Simulation summary

RuOF adsorbed on Ru(0001) by rev-vdW-DF2 (remark: this method missed its lab check) => adsorption energy ΔE$_{ads}$ (exothermic negative) -4.97 eV, formation energy relative to Ru(s), HF(g), H$_{2}$O(g) and H$_{2}$(g) 0.42 eV
wurtzite GaN in P63mc, Fe on Ga's site, neutral, 5 unpaired electrons, 1e20 defects/cm³, averaged over directions by HSE06 (partly with r2SCAN force constants) + T-matrix and Boltzmann transport (remark: the same calculation in r2SCAN missed its lab check; leaves out scattering by the defect's spin or reorientation) => lattice thermal conductivity κ$_{L}$ at 300 K in the mass-only approximation for defect scattering 222 W m⁻¹ K⁻¹, κ$_{lat}$ at 300 K with the defect modeled as a pure force-constant perturbation 224 W m⁻¹ K⁻¹
free pair of neutral potassium and hafnium atoms, lowest potential curve found, separated-atom asymptote set to zero by scalar-relativistic CCSD(T) (remark: not checked against measurements; lacks spin-orbit coupling, which matters here) => E$_{int}$ at R = 2.8 Å 0.351 eV, E$_{int}$ at R = 3 Å 0.171 eV
the aqueous cleavage of the Ge-H bond of Ge(GeH3)2(OH)-H (a cluster model of germanium) by F⁻, 3 further explicit waters, etchant at 1 mol/L, direct path with no adduct by LC-ωPBE-D3(BJ)/SMD//B3LYP-D4 (remark: this method missed its lab check; the change with temperature is unreliable; rough, as its top isn't a saddle; ωB97M-V's barriers for Ge and SiGe are far above those from measured etch rates) => log10 of the Eyring rate constant per bond (s⁻¹) at 80 °C and 1 M etchant -12.1
Mn at the Σ5 (210)[001] symmetric tilt grain boundary in fcc Rh, substituting for Rh, 3.1 solute atoms per nm² by r2SCAN + Landauer transport (remark: this method missed its lab check on pure metals' clean boundaries; what a magnetic solute adds depends strongly on the functional; may not be converged) => ΔRA relative to the clean boundary 0.124 fΩ m², RA 0.433 fΩ m², average probability of electron reflection 50.5 %, ballistic Landauer conductance per unit area 1.166 ×10¹⁵ S/m²
gaseous P(OMe)2, name: dimethoxophosphorus by ωB97M-V without VV10//ωB97X-D3(BJ) => dipole moment 2.05 D
aq. reaction producing Si(OH)$_{3}$(OCH$_{3}$) + H$_{2}$SO$_{4}$ from Si(OH)$_{3}$(CH$_{3}$) + S(O)$_{2}$(OH)(OOH), undissociated solutes at 1 mol L⁻¹ in pure water, no explicit solvent molecules by r2SCAN-D4/SMD//B3LYP-D4 (remark: checked against only a few measurements) => ΔG of reaction (25 °C) -337.6 kJ mol⁻¹
gas-phase dissociative electron attachment e⁻ + SiEt2Cl → SiEt2⁻ + Cl by ωB97M-V//ωB97X-D3(BJ) (remark: not checked against measurements) => minimum energy thermochemically required for the reaction at 0 K 3.29 eV
P42/nmc ZrO$_{2}$ with 12.5 cation% Ce layered plane by plane into adjacent cation planes normal to the polar phase's b-axis, Zr$_{28}$Ce$_{4}$O$_{64}$ supercell, zero stress by r2SCAN+rVV10 => ECN of Ce 7.8, mean bond length at Ce sites 2.303 Å, ECN of Zr 6.6, mean bond length at Zr sites 2.157 Å, ECN of O 3.4, mean bond length at O sites 2.175 Å
amorphous InGaZnO$_{4}$ cooled from the melt at 270 K/ps, O atom (bonded to 1 In and 2 Ga; 2.69 Å from the defect) at an O vacancy holding two H (charge +2; as one H on metal and a hydroxyl; the missing O was bonded to 1 In, 1 Ga and 2 Zn; nearest metals Ga at 1.8 Å, In at 2.1 Å, Zn at 2.4 Å, Zn at 2.5 Å and In at 3.5 Å) by LAK on r2SCAN geometries (remark: such values missed their lab check; a learned potential made the glass) => NQCC C_Q for ¹⁷O 5.47 MHz
trigonal Ta$_{2}$N in P$\bar{3}$1m, trigonal, $\mathrm{Co_{Ta}}$ defect by RPBE on r2SCAN geometries (remark: not checked against measurements) => defect formation energy of dissolved Co, chemical potentials fixed by bulk Co and bulk Ta 2.20 eV
amorphous Ga2O3, O atom (bonded to 3 Ga; 3.37 Å from the defect) at an O vacancy (charge +2; the missing O was bonded to 3 Ga; nearest metals Ga at 2.4 Å, Ga at 2.5 Å, Ga at 2.6 Å, Ga at 3.5 Å and Ga at 3.5 Å) by LAK on r2SCAN geometries (remark: such values missed their lab check; a learned potential made the glass; includes a lasting rearrangement of the glass) => NQCC C_Q for ¹⁷O -5.68 MHz
amorphous Ga-Zn oxide (Ga:Zn = 1:5), O atom (neighbours Zn at 1.84 Å (which has 4 O), Zn at 1.89 Å (4 O), Zn at 1.91 Å (3 O); 2.93 Å from the defect) at interstitial H (charge -1; as H on metal; nearest metals Zn at 1.6 Å, Zn at 1.7 Å, Zn at 3.2 Å, Zn at 3.2 Å and Zn at 3.2 Å) by r²SCAN (remark: not checked against measurements; a learned potential made the glass; usually not the lowest form at this charge; without the cell's charged background, about 0.2 eV higher per unit of positive charge; with the core hole its sign may differ) => initial-state O 1s binding energy relative to the average for oxygen in the defect-free film -0.87 eV, O 1s binding energy shift without final-state effects, relative to the same atom in the absence of the defect -0.95 eV
ligand-transfer intermediate in the gas-phase reaction Nb(CH$_{3}$O)$_{5}$ + SiH$_{2}$Cl$_{2}$ → Nb(CH$_{3}$O)$_{4}$Cl + SiH$_{2}$ClOCH$_{3}$, S = 0, new bonds formed and old bonds not yet broken by ωB97M-V//ωB97X-D3(BJ) (remark: not checked against measurements) => enthalpy change from the free reactants at 298 K -42.0 kJ mol⁻¹
cubic Cu in Fm$\bar{3}$m, cubic, W impurity on the (111) surface, W_ad attached to the A step, unreconstructed (557) vicinal with 12.4 Å wide terraces, step coverage 1 W per 7.6 Å by RPBE on rescaled PBEsol geometries => magnetic moment on the W atom 2.1 μ_B
pristine monoclinic ZrO$_{2}$($\bar{1}$11), C atom (in C2H3O2; bonded to 2 O and C) of reacted acetic acid (split into C2H3O2 (on Zr) and H (on O)), coverage = 0.75/nm2 by r2SCAN on r2SCAN+rVV10 geometries (remark: other products may be lower) => ground-state q$_{Bader}$(C) 1.65 e
As_S defect in a free-standing 2H-WS$_{2}$ monolayer by HSE06 (remark: the spin is unsure; such sites, shapes and spins missed their lab check) => μ$_{spin}$, net, at charge +1 2 μ_B
a shorted capacitor of polar (Pca21) Hf0.5Zr0.5O2 (001) between Ti-ended TiN(111) electrodes, 8 cation planes thick, ordered alloy, rock-salt TiN strained to fit the film, abrupt single-domain model, polarization counted from cubic fluorite, polarized from bottom to top, with one O vacancy between cation planes 6 and 7 from the bottom, on a site that is threefold in the bulk, one per 79 Å², neutral cell by LDA on r2SCAN+rVV10 geometries (remark: not checked against measurements; the film became distorted at an interface) => formation energy of a vacancy with respect to O$_{2}$ at 0 K, without correction 6.58 eV
gas-phase reaction CH3N(CH3)CH2CH2NCH2 → CH3N(CH3)CH2CH2 + CH2N by r2SCAN+rVV10//PBE0-D3(BJ) (remark: not checked against measurements) => ΔH$_{rxn}$ at 298 K 272.0 kJ mol⁻¹
4H-SiC, vanadium replacing Si, polytype 4H, cubic (k) Si lattice site, charge state q = +1 by PBEsol (remark: from a small supercell, whose images affect the defect strongly) => on-site force constant of V along the softest direction 23.5 eV/Å², middle eigenvalue of the on-site force-constant matrix of V 27.8 eV/Å², on-site force constant of V along the stiffest direction 27.8 eV/Å²
single-layer MoS$_{2}$ with an amorphous HfO$_{2}$ overlayer, O atom (bonded to 5 Hf at 2.13 to 2.79 Å; 2.3 Å from the defect's centre; 6.1 Å into the amorphous HfO2 from the interface) at an O vacancy (charge +2; 6.1 Å into the amorphous HfO2 from the interface) in a stack by HSE06 on HSE06+D3(BJ) geometries (remark: one small model of the interface; includes a wider rearrangement of the stack) => O IAO charge (ground state) -0.83 e
free pair of neutral rhodium and xenon atoms, lowest potential curve found, separated-atom asymptote set to zero by scalar-relativistic r2SCAN (remark: not checked against measurements) => E$_{int}$ at R = 2.4 Å -0.010 eV, E$_{int}$ at R = 2.6 Å -0.076 eV
O vacancy occupied by two H in amorphous Ga-Zn oxide with Ga:Zn = 5:1, site-averaged by r²SCAN (remark: a learned potential made the glass; not checked against measurements) => lowest E$_{m}$ for one H jump from metal to metal, charge 0 0.90 eV, lowest single-step E$_{a}$ (2 M–H → M–H + O–H, q = 0) 1.43 eV, lowest single-step barrier for H$_{2}$ formation from two metal-bound H atoms in charge state 0 1.41 eV
adsorbed H atom on the bare (111) surface of palladium, adsorbate loading of 0.95 per nm² by r2SCAN+rVV10 => deformation energy of the surface 0.02 eV, interaction energy (E$_{int}$) of the distorted fragments, adsorbate and surface -3.05 eV, non-local dispersion part of the adsorption energy -0.04 eV, change in zero-point energy upon adsorption 0.17 eV, highest adsorbate harmonic frequency 978 cm-1
O vacancy near the interface of amorphous Al$_{2}$O$_{3}$ on cubic bixbyite In$_{2}$O$_{3}$(001), 0.0 Å into the amorphous Al2O3 from interface 2, total charge 0, reaction: the O vacancy + H2 → 2 H on its cations by HSE06 (remark: one path at one site in one model; not checked against measurements) => forward energy barrier 0.37 eV, reverse reaction barrier 0.73 eV, energy of reaction (final minus initial state) -0.36 eV
the gas-phase dissociative electron attachment e⁻ + EtSH → CH3CH2S⁻ + H, parent molecule: ethanethiol by ωB97M-V//ωB97X-D3(BJ) (remark: not checked against measurements) => minimum energy thermochemically required for the reaction at 0 K 1.80 eV
amorphous phase of In-Ga-Zn-O with 2:2:1 cation stoichiometry, O atom (bonded to 2 In and 1 Ga at 1.82 to 2.17 Å), defect-free quenched configuration #7 by HSE06 on r2SCAN geometries (remark: such values missed their lab check; a learned potential made the glass) => NQCC C_Q for ¹⁷O 4.77 MHz
a-In-Zn-O (cation ratio In:Zn = 1:2), In atom (bonded to 5 O; 2.27 Å from the defect) at an O vacancy (charge +2; the missing O was bonded to 1 In and 3 Zn; nearest metals In at 2.3 Å, Zn at 2.4 Å, Zn at 2.5 Å, Zn at 2.7 Å and Zn at 3.3 Å) by r²SCAN (remark: such values missed their lab check, which had only other elements; a learned potential made the glass) => C_Q(¹¹⁵In) 218 MHz, η$_{Q}$ 0.65
H-terminated Si(001)-(2×1), reaction SiCl2(g) + H* → SiHCl2* (insertion in a surface bond) at a surface Si atom, surface cell area 2.36 nm² by RPBE//r2SCAN+rVV10 (remark: not checked against measurements) => activation barrier relative to the adsorbed state 0.47 eV, apparent barrier referenced to separated reactants 0.76 eV, activation energy of the reverse reaction 1.83 eV, energetic span of the reaction path (largest rise from any state to a later one) 0.76 eV
HF adsorbed on AlN(0001) with NH$_{2}$ on 3/4 of the top Al atoms and NH$_{3}$ on the remaining 1/4, molecular adsorption, coverage 1.00 nm⁻² by r2SCAN+rVV10 (remark: the slab has an unscreened polarization field; at best metastable, as a reacted form is lower in r2SCAN+rVV10) => closest H···N hydrogen-bonding contact, adsorbate F-H as donor 1.45 Å, maximum change in F–H bond length upon adsorption 0.106 Å
gas-phase dissociative ionization e⁻ + InMe(NH3) → InMe⁺ + NH3 + 2 e⁻ by CCSD(T)//ωB97X-D3(BJ) (remark: not checked against measurements) => minimum energy thermochemically required for the reaction at 0 K 7.73 eV
bare α-quartz SiO2(0001), closed by siloxane bridges, band of the antisymmetric C-H stretch of CH3 bonded to N (the 4th highest in wavenumber of 4 such; 4 modes per cell) at the reacting site after the step Hf(NEtMe)4 → Hf(NEtMe)3* + NEtMe*, 1.4 nm² supercell by r2SCAN+rVV10 (remark: such values missed their lab check in r2SCAN+rVV10; the product may have lower forms) => intensity-weighted band center in the harmonic approximation 2976 cm-1, fundamental frequency in the Morse oscillator model 2845 cm-1, harmonic vibrational frequency upon H-to-D isotopic substitution 2203 cm-1